Within DD-r²SCAN, W on Hf's site in monoclinic HfO2 (P21/c) (net spin 1 μB at charge +1 and 2 μB at charge 0) (remark: the host also self-traps holes; such barriers missed their lab check, and real ones can be far lower) is found to have a ΔEb for h⁺ capture (Marcus), initial charge state 0 of 1.85 eV.

Within PW6B95-D3(BJ)//ωB97X-D3(BJ), the gas-phase protolysis CuCl + (CH3)3CNH2 → Cu((CH3)3CNH) + HCl (remark: the same calculation in ωB97M-V missed its lab check on transition metals' reaction enthalpies) is found to have an enthalpy of reaction at 298 K of 135.9 kJ/mol.